According to PET-OMat-S (machine-learned potential), Sc4AgHg2In (No. 166) has a Voigt–Reuss–Hill shear modulus of 30.98 GPa, an E_VRH of 81.58 GPa, an elastic constant C11 of 129.7 GPa, an elastic constant C12 of 53.90 GPa, an elastic constant C13 of 40.69 GPa and an elastic constant C33 of 138.1 GPa.
According to revTPSS, LaScCu2Ni2 (No. 164) (remark: doubtful: it includes the strain energy of another functional's geometry) has a ΔHf of -0.20 eV/atom.
At the r2SCAN+D3(BJ) level, C6H10N4O (No. 2) (at 0.5 GPa) (remark: doubtful: two programs disagree under rVV10) shows a mh* (harmonic average over directions) of 4.878 m_e.
According to HSE06, Li3N (No. 191) has a median of the energy distribution of optical transitions of 4.962 eV and a ΔE (vs. Pm-3m phase) of -6.12 meV per atom.